First-principles data

Within BLYP, RuNiCuAl3 [Amm2] (remark: doubtful: it includes the strain energy of another functional's geometry) is found to have a formation energy of -0.4 eV per atom. SrCa4CdSe6 [C2/m] was studied in HSE06 hybrid DFT, where its calculated band gap equals 2.9 eV. Within PET-OMat-S (machine-learned potential), Ba3SSe2 [Immm] is found to have a bulk modulus of 37 GPa. Within rigid-ion Morse (force field), SiGeO4 [Pnc2] is found to have a volume of 9 Å³ per atom.